[CCSD(T)//ωB97X-D3(BJ)] the gas-phase dissociation AlMe(NMe2) → Al(NMe2) + CH3 (remark: not checked against measurements): bond dissociation energy (BDE) at 0 K = 1.63 eV